Computed values

Task: estimate the PET-OMAD-S+D3(BJ) (machine-learned potential) result for In2GeS in I-42d.
Answer: elastic stiffness c44 25.96 GPa, highest Gamma-point phonon wavenumber of the calculated cell 255.6 cm^-1, νH 0.340, longitudinal wave velocity of the polycrystalline aggregate 3.864 km s⁻¹, isotropic aggregate VS 1.901 km s⁻¹ and ΘD (elastic) 212.7 K

Task: estimate the MACE-MPA-0 (machine-learned potential) result for Y2ScInN4 in Pmmm.
Answer: lowest ω_opt(Γ) (< 0 if imaginary) -98.00 cm^-1

Task: estimate the DFT-PBEsol result for InAl4AsSb4 in R3m (-1.5% uniaxial strain along [11-20]).
Answer: total energy per atom referenced to zero strain 1.409 meV/atom and uniaxial stress (tension positive) -1.066 GPa

Q: What does DFT-r2SCAN give for MoPd in Pmma?
A: The E_f is 0.0 eV/atom.